Computed values

compound & system & method & result \\
\hline
clean W(110) surface & (cyclopentadienyl)tris(dimethylamido)hafnium adsorbed on a full inhibitor layer of C6H6 (bound by C6H6 → C6H5* + ½ H2; 2.7 per nm²), A = 1.48 nm² per cell & r2SCAN+rVV10 & shortest H···H distance between the molecule and an inhibitor 2.18 Å; Δz of the precursor's Hf from the undisturbed layer's top heavy atom, positive above it 3.9 Å; Q_Bader(adsorbate) -0.01 e \\
clean Ru(0001) surface & pentakis(dimethylamido)tantalum adsorbed on a full inhibitor layer of (dimethylamino)trimethylsilane (bound by SiMe3(NMe2) → SiC5H14N* + ½ H2; 1.9 per nm²), A = 1.57 nm² per cell & r2SCAN+rVV10 & shortest H···H distance between the molecule and an inhibitor 2.08 Å; Δz of the precursor's Ta from the undisturbed layer's top heavy atom, positive above it 3.1 Å; Q_Bader(adsorbate) 0.00 e \\